First-principles data

Compound & Space group & Functional & Remark & Formation energy [eV per atom] \\
\hline
RhCaSiN & P4/nmm & PET-OMAD-S (machine-learned potential) & - & -1.1 \\
BaSrAlGa3O8 & P3 & DFT-r2SCAN & - & -2.7 \\
AuFrSe & Cmcm & DFT-r2SCAN & - & -0.8 \\
CoV$_6$Se$_2$ & P$\bar{6}$2m & AM05 & - & -0.3 \\
CdZr$_2$ & I4/mmm & SG4 & - & -0.1 \\
BiSc$_3$SeTe$_5$ & Cm & DFT (LDA) & doubtful: it includes the strain energy of another functional's geometry & -1.0 \\
SbOCl$_2$Br & C2/m & DFT-r2SCAN & doubtful: it includes the strain energy of another functional's geometry & -0.9 \\
TiRhPtIn & I-4m2 & DFT-PBEsol & - & -0.7 \\